Task: estimate the HISS result for an O vacancy near the interface of HfO2/SiO2 on Si(110) (0.8 Å into the amorphous SiO2 from interface 1, the upper (110) face of Si against SiO2, at a site bonded to 2 Si) (remark: one site in one model; one charge is only metastable; the same calculation in HSE06 missed its lab check).
Answer: +2/+1 trap level above the silicon valence band edge -0.04 eV